Calculated properties

| Formula | Space group | System | Functional | Remark | Vacuum work function [eV] |
|---|---|---|---|---|---|
| Bi1 Ti2(100) slab | I4/mmm, No. 139 | 6.1 Å slab | HISS | - | 3.85 |
| Au3 Cu1 In1 | - | (100)-oriented slab, ≈8-Å-thick layer with the outermost In substituted by Sn, indices in the ordered crystal's lattice basis | LDA | - | 4.89 |
| Ga5 Rh6 Sc1(010) slab | Cmmm, No. 65 | 12.8 Å slab | PBEsol | - | 4.99 |
| ErOs2Si2 | I4/mmm | (100) surface, 4.1 Å film | SCAN+rVV10 | doubtful | 4.61 |
| CdBiSb | P3m1 | (11-20) surface, 8.5 Å film | r2SCAN | - | 4.24 |
| Mn1 Ru1 Se2 | P-4m2, No. 115 | nanosheet, thickness of 4 layers | r2SCAN+D3(BJ) | doubtful | 4.49 |
| Cu2 La1 Ni1(11-20) slab | R3m, No. 160 | 6.2 Å slab | r2SCAN+rVV10 | - | 3.50 |
| Sc4BBr3Cl2 | C2/m | (010) surface, 5.4 Å film | PBEsol | - | 2.88 |
| Ga4 Mg2 Y1(100) slab | C2/c, No. 15 | 8.1 Å slab | LDA | - | 4.07 |
| Ge6 Mo1 V2(001) slab | C222, No. 21 | 13.2 Å slab | HSE12s | doubtful | 4.69 |
| Fe1 O2 Pt1(11-20) slab | R-3m, No. 166 | 5.6 Å slab | PBEsol | doubtful | 4.84 |
| Heusler VNi2Ga(110) slab | - | 6.1 Å slab | HSE06 | - | 4.53 |
| ZrNb4Mn5 | P4/mmm | (110) surface, 4.3 Å film | r2SCAN | doubtful | 4.27 |
| YAg2In | - | (110) film, about 10 Å thick, with Cu for the outermost Ag | HSE06 | - | 3.50 |
| Ga1 Pd2 Sb1 Ti2(110) slab | I-42d, No. 122 | 6.4 Å slab | PBEsol | - | 4.21 |
| Ga2 Pt4 Sr1(001) slab | P42/mnm, No. 136 | 6.0 Å slab | r2SCAN | - | 4.17 |
| ordered LaP0.5As0.5(110) slab | P4/mmm, No. 123 | 6.0 Å slab | PBEsol | - | 3.60 |
| Fe6 Ni2 Pd1 Pt1(110) slab | P4mm, No. 99 | 7.5 Å slab | HSEsol | - | 4.53 |
| C2 Hf2 Ti1(100) slab | C2/m, No. 12 | 9.5 Å slab | r2SCAN+SOC | - | 3.00 |
| Au2 Cu3 In1 Sn6(11-20) slab | R-3, No. 148 | 11.2 Å slab | HSE06 | - | 4.26 |
| hR24-WB3 | R-3m | (10-10) surface, 7.5 Å film | WC | - | 5.52 |
| C4 Hf2 Ta1 V1(11-20) slab | R-3m, No. 166 | 6.3 Å slab | PBEsol | - | 3.74 |
| Ba1 Ir1 Rh1 Sn2(100) slab | I-4m2, No. 119 | 6.7 Å slab | PBEsol | - | 3.47 |
| Au4 In1 Sr1 Zn1(100) slab | I-4m2, No. 119 | 7.1 Å slab | PBEsol | - | 4.36 |